compound & symmetry & case & method & remark & result \\
\hline
a Si vacancy near the interface of HfO2/SiO2 on Si0.75Ge0.25(001) strained to Si & - & 7.3 Å into the Si0.75Ge0.25 from interface 1, the upper (001) face of Si0.75Ge0.25 against SiO2, at a site bonded to 2 Ge + 2 Si & HSE & one site in one model; a metastable level; not converged with the cell's size; this method missed its lab check & vertical level above valence band of Si0.75Ge0.25 (charge 0 to -1) 0.69 eV; relaxation energy after the vertical transition (charge 0 to -1) 0.33 eV; vertical level above valence band of Si0.75Ge0.25 (charge -1 to 0) 0.16 eV; relaxation energy after the vertical transition (charge -1 to 0) 0.19 eV; mass-weighted displacement ΔQ between the charge states (0/-1) 3.9 amu^½ Å \\
free-standing (011) slab of polar orthorhombic (Pca21) HfO2 with 8 cation layers & - & c-axis polarization, per 37 Å² cell: 1 extra F⁻ on the positive side, 1 extra H⁺ on the negative side & r2SCAN+rVV10 & not checked against measurements & polar displacement in the film's middle as a share of the bulk's (along the bulk's direction) 106 %; polar displacement of the cations relative to the anions in the film's middle (in-plane magnitude) 0.215 Å; polar displacement of the cations relative to the anions in the film's middle (toward the positive face) 0.218 Å \\
an isolated pair of neutral Al and Au atoms & - & lowest electronic state found, spin-unrestricted & scalar-relativistic r2SCAN & - & net number of unpaired spins (1.3 Å apart) 0.00; net number of unpaired spins (1.4 Å apart) 0.00; net number of unpaired spins (1.5 Å apart) 0.00; net number of unpaired spins (1.6 Å apart) 0.00; net number of unpaired spins (1.8 Å apart) 0.00; net number of unpaired spins (2 Å apart) 0.00 \\
In-Ga-O in the amorphous phase (In:Ga at. ratio 3:1) & - & O atom (bonded to 3 In; 3.64 Å from the defect) at an O vacancy (charge +2; the missing O was bonded to 3 In and 1 Ga; nearest metals In at 2.2 Å, Ga at 2.3 Å, In at 2.3 Å, In at 2.8 Å and Ga at 3.1 Å) & LAK on r2SCAN geometries & such values missed their lab check; a learned potential made the glass & quadrupole coupling C_Q of ¹⁷O 2.85 MHz \\
V_O filled by one H in low-density amorphous InGaZnO4 (mass density 5.24 g/cm³) & - & charge: -1, H–In bond: 1.75 Å, nearest O to H: 2.51 Å & r²SCAN & a learned potential made the glass; this method's wavenumbers just missed their lab check & highest harmonic wavenumber of H 1700 cm-1; Bader charge of H -0.43 e \\
Mo(110)-(2×1)-O (θ = 1/2, 3-fold hollow sites) & - & C atom (bonded to 3 H and Si; one of 3 alike) of intact adsorbed SiMe3(OMe), 0.89 nm⁻² coverage & r2SCAN+rVV10 & at best metastable, as a reacted form is lower & shortest bond length C-H 1.09 Å; longest bond length C-H 1.10 Å; bond length C-Si 1.85 Å; height above the adsorbate-free surface's top heavy atom 2.1 Å \\
ZnO, layered hexagonal, buckling suppressed by constraint, Mg dopant on 16.7% of cation sites & - & cell and ions relaxed to zero stress, single Zn40Mg8O48 SQS cell & r²SCAN & not checked against measurements & energy relative to the wurtzite phase 87.5 meV per formula unit \\
gaseous PF3 & - & name: phosphorus trifluoride & B2GP-PLYP-D3(BJ)//ωB97X-D3(BJ) & not checked against measurements; the ion is at best metastable & adiabatic electron affinity -0.34 eV; anion vertical detachment energy 2.42 eV \\
(101)-oriented α-cristobalite SiO2 with 2.4 O–TMS and 2.4 OH surface groups per 100 Å² & - & band of the rock of CH3 bonded to Si (mixed with the bend of OH bonded to Si; antisymmetric Si-C stretch of CH3 bonded to Si; the highest in wavenumber of 3 such; 14 modes per cell), lateral cell size 1.6 nm² & r2SCAN+rVV10 & one of several forms of this termination & share of the named motion in the band 61 % \\
solid Hf(C13H21)(Me)3 (C13H21 has SMILES CC(C)(C)c1cc[c-](C(C)(C)C)c1) & - & molecular crystal, space group P21/c, 4 formula units per primitive cell & PBE0-D4//rev-vdW-DF2 & the same calculation in rev-vdW-DF2 missed its lab check on differences between like compounds & static sublimation energy (no vibrations) 80.7 kJ/mol; sublimation enthalpy at 298 K (estimated as the static energy minus 2RT) 75.7 kJ/mol; D4 dispersion part of the static sublimation energy 96.5 kJ/mol \\
rutile-structured TiO2 & - & (111) film, in-plane lattice fixed 25% of the way from stress-free to that of RuO2, C2/m structure & DD-PBE0 on r2SCAN+rVV10 geometries & not checked against measurements; its symmetry isn't settled & computed band gap 3.01 eV \\
wurtzite AlN & P63mc & interstitial Cl, charge +1, no free-carrier scattering, averaged over directions & r2SCAN + T-matrix and Boltzmann transport & this method missed its lab check on dopants that give free carriers; the defect's scattering is probably a little low & threshold defect concentration (lowering the lattice thermal conductivity at 300 K by 10%) 3.9e+18 cm⁻³; threshold defect concentration (lowering the lattice thermal conductivity at 300 K by 50%) 5.7e+19 cm⁻³ \\
TiB2 & #191 & Ru diffusion by exchange with a vacancy, substitutional on the Ti site, paired with V_Ti & PBEsol on r2SCAN geometries & not checked against measurements; activation energies built on it missed their lab check & migration barrier (within the (001) plane) 5.89 eV; upper bound on the migration barrier (in all three dimensions) 9.07 eV; top of the highest hop in which the guest moves (above the lowest guest-vacancy pair) 5.72 eV \\
polar-oriented Al0.25Ga0.75N with Si3N4 overlayers & - & N atom (bonded to 1 Si at 1.94 Å and 3 Ga at 1.97 to 2.13 Å; 1.9 Å from the defect's centre; 0.6 Å into the Al0.25Ga0.75N from the interface at the N face (000-1) of Al0.25Ga0.75N) at a Si dangling bond (backed by three N) (charge +1; 0.6 Å into the amorphous Si3N4 from the interface at the N face (000-1) of Al0.25Ga0.75N) in a stack & HSE06 ΔSCF & atoms' shifts narrowly missed their lab check; one small model of the interface & core-level N 1s binding-energy shift (relative to the mean line inside the Al0.25Ga0.75N without the defect) 1.05 eV \\
clean (110) facet of W & - & reaction AlMe2(OiPr) → AlMe(OiPr)* + Me* (AlMe2(OiPr) = isopropoxodimethylaluminium) at a full inhibitor layer of acetic acid (bound by AcOH → C2H3O2* + ½ H2; 7.4 per nm²), less one molecule per cell,, lateral cell area: 1.48 nm² & optB88-vdW//r2SCAN+rVV10 & not checked against measurements; the inhibitors move aside, over an unknown barrier & reaction energy (from the separated reactants to the adsorbed products) -0.60 eV \\
cubic GaP & - & point defect P_Ga, most stable configuration of each charge state & DD-r2SCAN & not checked against measurements & relaxation volume (charge 0) -0.8 Å³; slope of the formation energy with tensile biaxial strain in the (001) plane (charge 0) 5 meV/%; slope of the formation energy with tensile strain under uniaxial stress along [110] (charge 0, minimum over orientations) -30 meV/%; slope of the formation energy with tensile strain under uniaxial stress along [110] (charge 0, maximum over orientations) 35 meV/% \\
amorphous Si44O66 cell representing SiOₓ at x = 1.5 & - & reaction Si-Si + H2O → Si-OH + H-Si of one molecule with one Si-Si bond, at one 2.42 Å bond picked for a low transition state and for a low product, with the attacked Si bonded to 2 O and 2 Si, and the leaving Si to 2 O and 2 Si at angles of 102°, 111° and 117° to the bond & r2SCAN on r2SCAN+rVV10 geometries & not checked against measurements; the glass is a bond-switching model & energy of the molecule beside the bond before it reacts (relative to the free gas and the empty glass) -0.17 eV \\
clean (111) facet of Cu & - & reaction Ru(tmm)(CO)3 → Ru(tmm)(CO)2* + CO* (Ru(tmm)(CO)3 = tricarbonyl(trimethylenemethane)ruthenium) at a full inhibitor layer of aniline (bound by aniline → C6H6N* + ½ H2; 5.4 per nm²), less one molecule per cell,, lateral cell area: 1.48 nm² & rev-vdW-DF2//r2SCAN+rVV10 & not checked against measurements; a surface atom is drawn up, over an unknown barrier; from a constrained structure, not a true saddle & transition-state energy (relative to the separated reactants) 2.77 eV; activation barrier (from the adsorbed state) 3.20 eV; shift of the transition-state energy by the inhibitor (inhibited less uninhibited surface, each at its best site) 2.84 eV \\
amorphous In-Ga oxide (In:Ga = 1:5) & - & O atom (bonded to 3 Ga; 2.75 Å from the defect) (the lower in coupling of 2 such) at an O vacancy holding one H (charge -1; as H on metal; the missing O was bonded to 3 Ga; nearest metals Ga at 1.6 Å, In at 1.8 Å, Ga at 2.1 Å, Ga at 3.1 Å and Ga at 3.4 Å) & LAK on r2SCAN geometries & such values missed their lab check; a learned potential made the glass; metals trap two of the electrons, and in HSE06 such forms are almost never as stable as charge +1 & quadrupole coupling C_Q of ¹⁷O 4.35 MHz \\
Ga-Zn-O in the amorphous phase (Ga:Zn at. ratio 5:1) & - & Ga atom (bonded to 5 O; 3.88 Å from the defect) at an O vacancy (charge +2; the missing O was bonded to 2 Ga and 2 Zn; nearest metals Ga at 2.2 Å, Ga at 2.4 Å, Zn at 2.5 Å, Zn at 2.7 Å and Ga at 3.0 Å) & r²SCAN & such values missed their lab check; a learned potential made the glass; includes a lasting rearrangement of the glass & quadrupole coupling C_Q of ⁷¹Ga 4.6 MHz; field-gradient asymmetry η 0.75 \\
zincite (ZnO) & - & Al_Zn–V_Zn center, charge q = +1, electron spin 1, symmetry ≈ Cs & PBEsol on HSE06 geometries & - & net spin on all the Al atoms 0.00 electrons; net spin on all the O atoms 1.72 electrons; net spin on all the Zn atoms 0.28 electrons \\
WSi2 & #139 & C11b structure, equibiaxial tension in the (001) plane, out-of-plane stress relaxed & r²SCAN & past the first instability in r2SCAN & in-plane normal stress (along [100], at the highest stress, positive in tension) 38.6 GPa; in-plane normal stress (perpendicular to [100] in the plane, at the highest stress, positive in tension) 38.6 GPa; shortest Si-Si distance (among the unstrained crystal's neighbours, at the highest stress) 2.44 Å; longest Si-Si distance (among the unstrained crystal's neighbours, at the highest stress) 2.94 Å; shortest W-Si distance (among the unstrained crystal's neighbours, at the highest stress) 2.53 Å; longest W-Si distance (among the unstrained crystal's neighbours, at the highest stress) 2.90 Å \\
diamond cubic Si & - & point defect Pt_Si, q = 0 & r²SCAN & such values missed their lab check; the ground state's spin is unsure; one k-point can split like atoms by about 0.3 eV; the frozen core may make Si's shifts 10 to 20% too large & initial-state Si 2p binding-energy shift from the perfect crystal (mean over 2 atoms 4.0 Å from the defect's centre) -0.14 eV; initial-state Si 2p binding-energy shift from the perfect crystal (one atom 4.1 Å from the defect's centre) -0.17 eV \\
polar orthorhombic (Pca21) HfO2 with La on 3.12% of the cation sites, Sc on 3.12% of the cation sites and compensating vacancies on 1.56% of the O sites & - & stress-free, one quasi-random Hf30LaScO63 cell, single domain, axis 1 the long one and 3 along the polarization as counted from fluorite & HSE & not checked against measurements & piezoelectric constant d33 -1.7 pm/V; piezoelectric constant d31 -3.6 pm/V; piezoelectric constant d32 -2.1 pm/V; piezoelectric constant d15 -3.9 pm/V; piezoelectric constant d24 4.9 pm/V; piezoelectric constant d33,f of a clamped film (along c) -3.36 pm/V \\